a-Si₃N₄ with an areal density of 4.3 per nm² for NH₂ and 4.3 per nm² for NH, HfCl4 adsorbed on a full inhibitor layer of 1,2-ethanedithiol (bound by ethanedithiol + NH2* → C2H5S2* + NH3; 3.4 per nm²), 1.16 nm² cell, gas at 10 Pa by transition-state theory on rev-vdW-DF2//r2SCAN+rVV10 (remark: not checked against measurements; one patch of a glass that a learned potential made; the reference layer relaxed to a lower form; the slab has a lower form; with estimated vibrations) → log10 θ_eq of the intact molecule at 250 °C, neglecting reactions -3.7
the reaction AlI* → Al* + I* on Al/Ni-terminated NiAl(110) by rev-vdW-DF2 (remark: this method missed its lab check) → reaction barrier measured from the adsorbed reactant 0.65 eV, transition-state energy relative to the gas-phase reactant -1.77 eV
bare Cu2O(111), ordered monolayer of the sulfonic acid C18H38O3S (R-SO3H → RSO3* + H*, R = octadecyl, H* on a surface anion), 3.23 molecules per nm², 1 per cell by rev-vdW-DF2 (remark: a non-stoichiometric surface may be more stable; includes a rearrangement of the surface) → number of tail bonds in the gauche conformation 0 per cell, number of adsorbate–surface bonds averaged over the molecules 1 per molecule, O(molecule)–Cu(surface) bond length 1.86 Å
bare C54-TiSi2(001), reaction HfCp(NMe2)3 → Hf(C5H5)(NMe2)2* + NMe2* (HfCp(NMe2)3 = (cyclopentadienyl)tris(dimethylamido)hafnium), 1.57 nm² cell, gas at 10 Pa by transition-state theory on rev-vdW-DF2//r2SCAN+rVV10 (remark: this method missed its lab check on sticking probabilities; a higher saddle may lie on the way; other bonds change too; the adsorbed molecule has a nearly broken bond; the slab has a lower form) → Arrhenius activation energy of the reaction from the adsorbed state at 250 °C 0.03 eV, log10(k/s⁻¹) from the adsorbed state at 250 °C 11.8, log10 of the gross forward rate per site in s⁻¹ at 250 °C, not corrected for the reverse reaction 4.1
Rh(ads) on Rh(111) (N precoverage: 6.0 atoms per nm²), 1.01 nm² cell by rev-vdW-DF2 (remark: this method missed its lab check on clean surfaces; the layer has a lower arrangement that the search missed) → E_f vs. bulk Rh 1.07 eV, coverage-induced change in adsorption energy from the clean surface (positive if weaker) -0.47 eV
reaction Sc(Me-amd)Cp2(g) + 3 Al(CH3CH(CH2)CH3)3(g) → Al3Sc(s) + 2 CpH(g) + 3 CH3CH(CH3)CH3(g) + 6 CH3C(CH2)CH3(g) + CH3CHNCH3(g) + HCN(g) + H2(g), Me-amd: N,N'-dimethylacetamidinate by optB88-vdW//rev-vdW-DF2 (remark: this method missed its lab check, putting depositions too far uphill) → ΔE_elec of reaction 6.93 eV, reaction free energy at 200 °C with each gas at 1 bar -1.02 eV, reaction free energy at 300 °C with each gas at 1 bar -2.51 eV, reaction free energy at 400 °C with each gas at 1 bar -3.99 eV
single Sc-for-Ru substitution in the uppermost atomic plane of Ru(0001) by BEEF-vdW on rescaled rev-vdW-DF2 geometries (remark: the same calculation in rev-vdW-DF2 missed its lab check on pure metals) → E_sub (Sc replacing Ru, solid Sc and Ru as references) -1.66 eV, ΔE_seg (this site minus the equivalent site at 4.2 Å depth) -1.38 eV
gas-phase reaction Zr(N(CH3)2)4 → Zr(N(CH3)2)3(CH3N) + CH3 by r2SCAN+rVV10//PBE0-D3(BJ) (remark: not checked against measurements) → reaction enthalpy at 298 K 305.4 kJ/mol